Calculated properties

| formula | space group | case | method | distance between Pt and its nearest neighbor Se in the +2 charge state [Å] | distance between Pt and its nearest neighbor Se in the +1 charge state [Å] | distance between Pt and its nearest neighbor Se in the 0 charge state [Å] | distance between Pt and its nearest neighbor Ge in the -2 charge state [Å] |
|---|---|---|---|---|---|---|---|
| cristobalite-like GeSe2 | No. 122 | Pt interstitial defect (Pt_i) | r2SCAN+rVV10 | 2.44 | 2.47 | 2.38 | 2.40 |